## a single Ru adatom on one layer of pseudomorphic Co on Cu(100)
PBEsol results
remark: the adatom is metastable, as it's lower once it enters or rearranges the surface; the added element's arrangement is assumed
energy change on exchange with a surface atom: -0.385 eV

## single molybdenum adatom on W(110) whose surface layer is a quarter Pt
r²SCAN+rVV10 results
remark: the added element's arrangement is assumed
energy change on exchange with a surface atom: -1.223 eV